We ran r²SCAN on the (111) CTB in iridium [#225] (3% tensile strain normal to the plane, including the work done against the constant normal stress) (remark: not checked against measurements) and found that its fault energy per unit area is 186 mJ/m². We ran r²SCAN on the stacking fault on the (110) plane of tungsten disilicide [#139] (1/4[1-11] shift, biaxially stretched by 2% parallel to the fault) (remark: this method missed its lab check) and found that its fault energy per unit area is 417 mJ/m². We ran r²SCAN on the I2 stacking fault on (0001) in gallium nitride [#186] (in-plane biaxial strain of −2% (negative = compressive)) (remark: not checked against measurements) and found that its fault energy per unit area is 46.6 mJ/m². We ran r²SCAN on the (111) CTB in aluminum antimonide [#216] (rotation-type twin, biaxially compressed by 2% in the fault plane) (remark: not checked against measurements) and found that its fault energy per unit area is 7.8 mJ/m². We ran PBEsol on r2SCAN geometries on the (111) CTB in boron arsenide [#216] (rotation twin, with 2×10²⁰ conduction electrons per cubic centimetre) (remark: not checked against measurements) and found that its fault energy per unit area is 4.0 mJ/m². When the intrinsic stacking fault on (111) in a random diamond-cubic Si0.5Ge0.5 alloy (no solute enrichment or depletion) is calculated with HSE06 on r2SCAN geometries (remark: the same calculation in r2SCAN missed its lab check), the SFE is 56.5 mJ/m². We ran PBEsol on r2SCAN geometries on the (112) antiphase boundary in silicon carbide [#216] (with a lateral rigid-body shift off the ideal structure, averaged over both inequivalent boundaries) (remark: not checked against measurements; the two boundaries charge each other, so it depends on their spacing) and found that its fault energy per unit area is 2460 mJ/m². When the (111) CTB in aluminum arsenide [#216] (rotation twin, with 10×10²⁰ conduction electrons per cubic centimetre) is calculated with HSE06 on r2SCAN geometries (remark: not checked against measurements; the cell has little or no gap), the fault energy per unit area is 29.4 mJ/m². We ran LDA on r2SCAN geometries on the antiphase boundary on (110) in InSb [F-43m] (after sliding sideways from the ideal structure, under 2% tensile biaxial strain in the plane) (remark: not checked against measurements) and found that its fault energy per unit area is 180 mJ/m². We ran PBEsol on r2SCAN geometries on the (10-10) IDB* in cadmium sulfide [#186] (in-plane biaxial strain of +2% (positive = tensile)) (remark: not checked against measurements) and found that its fault energy per unit area is 81.3 mJ/m². When the intrinsic stacking fault (ISF) on (111) in indium arsenide [#216] (3% tensile strain normal to the plane, including the work done against the constant normal stress) is calculated with PBEsol on r2SCAN geometries (remark: not checked against measurements), the fault energy per unit area is 27.5 mJ/m². We ran r²SCAN on the hexagonal stacking inclusion, four layers thick, on (111) in germanium [#227] (both boundaries taken together) (remark: not checked against measurements) and found that its fault energy per unit area is 161 mJ/m² and its unrelaxed fault energy is 166 mJ/m². We ran RPBE on r2SCAN geometries on the (0001) I1 intrinsic stacking fault in titanium [#194] (3% tensile strain normal to the plane, including the work done against the constant normal stress) (remark: not checked against measurements) and found that its fault energy per unit area is 137 mJ/m². We ran LDA on r2SCAN geometries on the I2 stacking fault on (0001) in GaP [P63mc] and found that its fault energy per unit area is -49.7 mJ/m². We ran r²SCAN on the inclusion of four hexagonally stacked layers on (111) in GaAs [F-43m] (both faces together) (remark: not checked against measurements) and found that its fault energy per unit area is 109 mJ/m² and its unrelaxed fault energy is 112 mJ/m². When the (111) CTB in aluminum [#225] (in-plane biaxial strain of −2% (negative = compressive)) is calculated with r²SCAN (remark: not checked against measurements), the fault energy per unit area is 66.8 mJ/m².